Simulation summary

[harmonic transition-state theory on optB88-vdW//rev-vdW-DF2] surface reaction HCOOH* → HCO* + OH* on Rh(111) precovered with 1.3 (Cp)/nm², 1.57 nm² cell (remark: the same calculation in rev-vdW-DF2 missed its lab check on clean surfaces' barriers): log10 of the forward rate coefficient in s⁻¹ at 200 °C = 9.4, log10 of the forward rate coefficient in s⁻¹ at 300 °C = 9.8, log10 of the forward rate coefficient in s⁻¹ at 400 °C = 10.1, log10 of the reverse rate constant in s⁻¹ at 300 °C, per site at unit coverages = 8.7
[harmonic transition-state theory on rev-vdW-DF2] CH3NC(CH3)NCH2(a) → CH3CNCH3(a) + CH2N(a) at the Al-terminated Ni2Al3(10-11) surface (remark: this method missed its lab check on barriers; a much lower path may exist): log10 of the forward rate coefficient in s⁻¹ at 200 °C = -0.7, log10 of the forward rate coefficient in s⁻¹ at 300 °C = 1.7, log10 of the forward rate coefficient in s⁻¹ at 400 °C = 3.3, log10 of the reverse rate constant in s⁻¹ at 300 °C, per site at unit coverages = -1.2, log10 of the reaction probability per gas-surface collision at 300 °C = 0.0
[harmonic transition-state theory on rev-vdW-DF2] the reaction SiClF3* → SiClF2* + F* on Si-terminated HfSi(210) (axes b < c < a) (remark: this method missed its lab check on barriers; DFT didn't follow the whole path): log10 of the forward rate coefficient in s⁻¹ at 200 °C = 9.4, log10 of the forward rate coefficient in s⁻¹ at 300 °C = 9.8, log10 of the forward rate coefficient in s⁻¹ at 400 °C = 10.2, log10 of the reverse rate constant in s⁻¹ at 300 °C, per site at unit coverages = -2.4, log10 of the reaction probability per gas-surface collision at 300 °C = -2.7
[harmonic transition-state theory on RPBE//rev-vdW-DF2] the reaction HCOOH* → HCO* + OH* on Ru(0001) precovered with 5.9 O per nm², 1.02 nm² cell (remark: the barrier may be too high, as the path starts above the reactants' lowest state): log10 of the forward rate coefficient in s⁻¹ at 200 °C = 0.3, log10 of the forward rate coefficient in s⁻¹ at 300 °C = 2.4, log10 of the forward rate coefficient in s⁻¹ at 400 °C = 3.8, log10 of the reverse rate constant in s⁻¹ at 300 °C, per site at unit coverages = 6.8
[harmonic transition-state theory on RPBE//rev-vdW-DF2] decomposition of adsorbed (CH3)2NNH2 to adsorbed N(CH3)2 and adsorbed NH2 on Mo(110) with 8.0 preadsorbed Cl atoms per nm², 1.12 nm² cell (remark: the layer rearranges into a higher form than its reference, and a lower one may exist; the barrier may be too high, as the path starts above the reactants' lowest state; may be too fast, as any rise to the separated fragments isn't counted; the reactant is unbound in this method, so this means little): log10 of the forward rate coefficient in s⁻¹ at 200 °C = -2.4, log10 of the forward rate coefficient in s⁻¹ at 300 °C = 0.2, log10 of the forward rate coefficient in s⁻¹ at 400 °C = 2.0
[harmonic transition-state theory on RPBE//rev-vdW-DF2] CH2OH* → CHOH* + H* on Al/Cu-terminated θ-CuAl2(101): log10 of the forward rate coefficient in s⁻¹ at 200 °C = -1.4, log10 of the forward rate coefficient in s⁻¹ at 300 °C = 1.1, log10 of the forward rate coefficient in s⁻¹ at 400 °C = 2.8, log10 of the reverse rate constant in s⁻¹ at 300 °C, per site at unit coverages = 5.9
[harmonic transition-state theory on optB88-vdW//rev-vdW-DF2] decomposition step of surface-bound cyclic CCHCHCHCHCH to cyclic CCCHCHCHCH plus adsorbed H on Si/Ti-terminated Ti5Si3(0001) (remark: the same calculation in rev-vdW-DF2 missed its lab check on barriers; the program warned about an electronic state): log10 of the forward rate coefficient in s⁻¹ at 200 °C = 7.6, log10 of the forward rate coefficient in s⁻¹ at 300 °C = 8.6, log10 of the forward rate coefficient in s⁻¹ at 400 °C = 9.3, log10 of the reverse rate constant in s⁻¹ at 300 °C, per site at unit coverages = -6.4
[harmonic transition-state theory on optB88-vdW//rev-vdW-DF2] the reaction Zr(N(CH3)2)(Cp)* → Zr(N(CH3)2)* + (Cp)* on Al-terminated D023-ZrAl3(110) (remark: the same calculation in rev-vdW-DF2 missed its lab check on barriers): log10 of the forward rate coefficient in s⁻¹ at 200 °C = -8.4, log10 of the forward rate coefficient in s⁻¹ at 300 °C = -4.4, log10 of the forward rate coefficient in s⁻¹ at 400 °C = -1.5, log10 of the reverse rate constant in s⁻¹ at 300 °C, per site at unit coverages = 8.0
[harmonic transition-state theory on RPBE//rev-vdW-DF2] CH3CHC* → CH2CHC* + H* on Ir(100): log10 of the forward rate coefficient in s⁻¹ at 200 °C = 4.8, log10 of the forward rate coefficient in s⁻¹ at 300 °C = 6.1, log10 of the forward rate coefficient in s⁻¹ at 400 °C = 7.0, log10 of the reverse rate constant in s⁻¹ at 300 °C, per site at unit coverages = 5.5
[harmonic transition-state theory on r²SCAN+rVV10//rev-vdW-DF2] reaction Al(N(CH3)2)I* → AlI* + N(CH3)2* on Al/Cu-terminated η2-CuAl(001) (axes b < c < a) (remark: the same calculation in rev-vdW-DF2 missed its lab check on barriers; a lower path, on which other bonds change too, may exist): log10 of the forward rate coefficient in s⁻¹ at 200 °C = -2.2, log10 of the forward rate coefficient in s⁻¹ at 300 °C = 0.6, log10 of the forward rate coefficient in s⁻¹ at 400 °C = 2.5, log10 of the reverse rate constant in s⁻¹ at 300 °C, per site at unit coverages = 6.5
[harmonic transition-state theory on optB88-vdW//rev-vdW-DF2] SiH2I2* → SiHI2* + H* step on a NiSi(111) slab with Ni/Si termination and 1.3 iPr-amd per nm² already adsorbed, 1.54 nm² cell, iPr-amd: N,N'-diisopropylacetamidinate (remark: the same calculation in rev-vdW-DF2 missed its lab check on clean surfaces' barriers; an adsorbed state may be short-lived): log10 of the forward rate coefficient in s⁻¹ at 200 °C = 10.0, log10 of the forward rate coefficient in s⁻¹ at 300 °C = 10.4, log10 of the forward rate coefficient in s⁻¹ at 400 °C = 10.6
[harmonic transition-state theory on r²SCAN+rVV10//rev-vdW-DF2] the reaction CH2CHCH2* → CH2CHCH* + H* on Ni-terminated δ-Ni2Si(100) (axes b < a < c) precovered with 11.5 Si per nm², 1.05 nm² cell (remark: the same calculation in rev-vdW-DF2 missed its lab check on clean surfaces' barriers; the surface itself rearranges; the barrier may be too high, as the path starts above the reactants' lowest state): log10 of the forward rate coefficient in s⁻¹ at 200 °C = -0.6, log10 of the forward rate coefficient in s⁻¹ at 300 °C = 1.9, log10 of the forward rate coefficient in s⁻¹ at 400 °C = 3.7